DFT results

crystal; space group; functional; magnetic moment [μB/atom]
CuFeI2Cl2; C2; r2SCAN+U+rVV10; 0.00